Simulation summary

Calculations on methanol on the bare TaC(100) surface (coverage 0.78 per nm², intact) with vdW-DF2 yield a shortest O_ads–Ta_surf bond distance of 2.39 Å.